DFT results

| Crystal | Functional | Remark | Result |
|---|---|---|---|
| one Rh atom on a perfect, vacancy-free 1H-MoS2 ML sheet (freestanding) | RPBE on r2SCAN+rVV10 geometries | not checked against measurements | through-sheet diffusion barrier from where the atom lands 4.44 eV |
| lone cobalt atom on a free-standing one-layer 1H-MoTe2 membrane with one missing Te atom in the top face | rev-vdW-DF2 on r2SCAN+rVV10 geometries | not checked against measurements; assumes that the spin changes freely | penetration barrier from above, relative to the landing site 2.88 eV |
| one Pd atom on free-standing monolayer 1H-MoSe2 with two Se vacancies, one in each face and as close as they can be | rev-vdW-DF2 on r2SCAN+rVV10 geometries | not checked against measurements | through-sheet diffusion barrier from where the atom lands 2.50 eV |
| single Bi atom on free-standing monolayer 1H-MoSe2 with a V_MoSe3 vacancy complex (one Mo and three neighbouring Se, cut from the upper face) | HSE06+rVV10 on r2SCAN+rVV10 geometries | not checked against measurements; leaving the opening costs more | penetration barrier from above, relative to the landing site 1.22 eV; penetration barrier from below, relative to the landing site 1.14 eV |
| lone lithium (Li) atom on free-standing pristine graphene, lattice stretched 4% in both in-plane directions | r2SCAN+rVV10 | not checked against measurements | through-sheet diffusion barrier from where the atom lands 5.84 eV |
| isolated Sb atom on substrate-free 1H-WS2 single layer with a same-side S vacancy pair on nearest-neighbour sites of the upper face | HSE06+rVV10 on r2SCAN+rVV10 geometries | not checked against measurements | penetration barrier from above, relative to the landing site 7.20 eV; penetration barrier from below, relative to the landing site 4.00 eV |
| isolated Pb atom on substrate-free 1H-MoS2 single layer with a same-side S vacancy pair on nearest-neighbour sites of the upper face | rev-vdW-DF2 on r2SCAN+rVV10 geometries | not checked against measurements; assumes that the spin changes freely | penetration barrier from above, relative to the landing site 6.17 eV; penetration barrier from below, relative to the landing site 4.81 eV |
| isolated Al atom on substrate-free 1H-MoS2 single layer with a same-side S vacancy pair on nearest-neighbour sites of the upper face | RPBE on r2SCAN+rVV10 geometries | not checked against measurements | penetration barrier from above, relative to the landing site 2.85 eV; penetration barrier from below, relative to the landing site 2.65 eV |
| one calcium atom on a suspended hexagonal BN single layer with a four-atom nanopore centred on a missing B site, its three neighbours also missing | rev-vdW-DF2 on r2SCAN+rVV10 geometries | not checked against measurements; leaving the opening costs more | through-sheet diffusion barrier from where the atom lands 0.42 eV |
| one Mn atom on a perfect, vacancy-free 1H-WSe2 ML sheet (freestanding) | RPBE on r2SCAN+rVV10 geometries | not checked against measurements; assumes that the spin changes freely | through-sheet diffusion barrier from where the atom lands 0.72 eV |
| single Bi atom on suspended h-BN monolayer with a tetravacancy centred on one N whose 6 edge atoms are each terminated by one H | RPBE on r2SCAN+rVV10 geometries | not checked against measurements; assumes that the spin changes freely | through-sheet diffusion barrier from where the atom lands 2.68 eV |
| one Bi atom on free-standing monolayer 1H-WSe2 with O in place of one Se of the upper face | HSE06+rVV10 on r2SCAN+rVV10 geometries | not checked against measurements; assumes that the spin changes freely | penetration barrier from above, relative to the landing site 5.77 eV; penetration barrier from below, relative to the landing site 5.60 eV |